DFT results

tetragonal TlAg(CN)2 [P4/mmm] was studied in DFT (r2SCAN), where its enthalpy of formation equals 0.34 eV/atom.

Within DFT (r2SCAN), rhombohedral Sr4O3(O2) [R-3m] is found to have an enthalpy of formation of -2.52 eV/atom.

rhombohedral magnesium sulfide (MgS) [R3m] was studied in DFT (r2SCAN), where its enthalpy of formation equals -1.65 eV/atom. In the lab, MgS (rock salt, Fm-3m) shows a formation enthalpy of -346 kJ/mol.

rhombohedral KNiPo2 [R-3m] was studied in DFT (r2SCAN), where its enthalpy of formation equals -0.32 eV/atom.

SrPd2Bi2 [P4/nmm] was studied in DFT (PBE), where its enthalpy of formation equals -0.59 eV/atom.

Within DFT (r2SCAN), monoclinic WSb2O6 [P21] is found to have an enthalpy of formation of -1.83 eV/atom.

Within optB88-vdW, rhombohedral Na4HgBi2 intermetallic [R-3m] is found to have an enthalpy of formation of -0.33 eV/atom.

Within DFT (r2SCAN), rhombohedral Tl2WO3(TeO3) [R3m] is found to have an enthalpy of formation of -1.48 eV/atom.

rhombohedral palladium hydride (PdH) [R3m] was studied in DFT (r2SCAN), where its enthalpy of formation equals -0.06 eV/atom.

MgSbO2Cl [P21/m] was studied in HSE06+D3, where its enthalpy of formation equals -1.91 eV/atom.

Within PBE0, tetragonal lithium aluminum hydride (LiAlH4) [I41/a] is found to have an enthalpy of formation of -0.18 eV/atom. In the lab, LiAlH4 (P21/c) shows a formation enthalpy of -116.3 kJ/mol (298.15 K).

vacancy-ordered double perovskite Cs2TeBr6 [Fm-3m] was studied in r²SCAN+rVV10, where its enthalpy of formation equals -1.25 eV/atom.

GaPO4 [C2221] was studied in r²SCANh, where its enthalpy of formation equals -2.34 eV/atom. As measured, GaPO4 (trigonal, P3121) has a formation enthalpy of -2.441 eV/atom.

AlSnO3 [P-31m] was studied in r²SCAN+rVV10, where its enthalpy of formation equals -2.42 eV/atom.

Within DFT (r2SCAN), cubic sodium copper tin arsenide (Na2CuSn14As2) [F-43m] is found to have an enthalpy of formation of -0.04 eV/atom.

Within DFT (r2SCAN), orthorhombic MgZnNBr [Pmma] is found to have an enthalpy of formation of -0.88 eV/atom.

tetragonal potassium zinc antimonide (K2ZnSb4) [I-42d] was studied in r²SCAN+rVV10, where its enthalpy of formation equals -0.34 eV/atom.

NaCaF3 [R3c] was studied in r²SCAN+rVV10, where its enthalpy of formation equals -3.70 eV/atom.

orthorhombic barium aluminum nitride (Ba3Al2N4) [Pnna] was studied in DFT (r2SCAN), where its enthalpy of formation equals -1.12 eV/atom.

Within DFT (r2SCAN), YbSiF6 [R-3m] is found to have an enthalpy of formation of -3.66 eV/atom.

Within DFT (r2SCAN), orthorhombic sodium strontium zinc antimonide (Na2SrZnSb2) [Pmc21] is found to have an enthalpy of formation of -0.73 eV/atom.

orthorhombic lithium magnesium gold germanide (LiMg4Au5Ge5) [Imm2] was studied in DFT (r2SCAN), where its enthalpy of formation equals -0.34 eV/atom.

cubic KNaSiF6 [F-43m] was studied in r²SCAN+rVV10, where its enthalpy of formation equals -3.40 eV/atom.

Within DFT (r2SCAN), hexagonal cesium yttrium zinc telluride (CsY3Zn4Te2) [P63/mmc] is found to have an enthalpy of formation of -0.91 eV/atom.